Simulation summary

Formula	Case	Theory	Remark	Standard deviation of the whole ESR pattern from In, Ga and H hyperfine splittings [mT]	Standard deviation of the whole ESR pattern from In, Ga and H hyperfine splittings (without the nucleus that adds most) [mT]	Participation ratio of the spin (as a share of a cell of about 170 atoms)
InGaZnO4 quenched into the amorphous state at 3 K ps⁻¹	O vacancy (charge +1; the missing O was bonded to 1 In, 1 Ga and 2 Zn; nearest metals Ga at 1.9 Å, Zn at 2.0 Å, Zn at 2.3 Å, In at 2.5 Å and Zn at 3.0 Å)	HSE06 on r2SCAN geometries	not checked against measurements; a learned potential made the glass; this form is never the stable one in HSE06	59.0	21.6	0.047